Computed values

crystal & system & theory & remark & result \\
\hline
substoichiometric polar Pca2_1 Hf0.5Zr0.5O2 with uncompensated oxygen vacancies occupying 1.56% of the O sublattice & (111) layer under equibiaxial strain of 0%, one Hf16Zr16O63 special quasi-random cell, domain-wall-free switching with interchange of spacer and polar sublayers & HSE06 on r2SCAN+rVV10 geometries & - & computed band gap (at the transition state) 2.31 eV \\
zinc blende ZnO co-doped with 25% Li and 25% In on the cation sites & 0 GPa, Zn24Li12In12O48 quasirandom supercell, single configuration & HSE06 on r2SCAN+rVV10 geometries & this method missed its lab check & computed band gap (counting any defect levels) 1.68 eV \\
AlN:B,Y (8.33 and 8.33 cat%, respectively), layered hexagonal structure with the layers fixed flat & 0 GPa, Al40B4Y4N48 quasirandom supercell, single configuration & PBEsol & the same calculation in HSE06 missed its lab check & computed band gap (counting any defect levels) 2.56 eV \\
non-polar orthorhombic (Pbcn) HfO2 with Al on 6.25% of the cation sites and Mo on 3.12% of the cation sites & stress-free, one quasi-random Hf29Al2MoO64 cell & PBEsol & not checked against measurements & computed band gap (counting any defect levels) 2.23 eV \\
Zn-Mo co-doped wurtzite GaN with 37.5% Zn and 12.5% Mo on the cation sites & 0 GPa, Ga24Zn18Mo6N48 quasirandom supercell, single configuration & HSE06 on r2SCAN+rVV10 geometries & this method missed its lab check; a structure wasn't relaxed in its final electronic state; a structure has almost no gap, so the k-mesh may be too coarse & computed band gap (counting any defect levels) 0.51 eV \\
tetragonal (P42/nmc) phase of Hf0.5Zr0.5O2 with cation-site Al on 3.12% of cation sites and anion-site H on 1.56% of anion sites & 0 GPa, Zr16Hf15AlO63H quasirandom supercell, single configuration & r²SCAN & not checked against measurements & computed band gap (counting any defect levels) 4.78 eV \\
ZnO:Na,Y (16.7 and 16.7 cat%, respectively), layered hexagonal structure with the layers fixed flat & 0 GPa, Zn32Na8Y8O48 quasirandom supercell, single configuration & r²SCAN & the same calculation in HSE06 missed its lab check & computed band gap (counting any defect levels) 1.79 eV \\
bilayer of GaSe-type GaInS2 (S-Ga-In-S from the bottom) on PtSe2 in AbC AccA stacking & stacking notation starts at the bottom, capitals mark anions, common in-plane lattice imposed on the layers & rev-vdW-DF2 with spin-orbit coupling & not checked against measurements & computed band gap 1.12 eV \\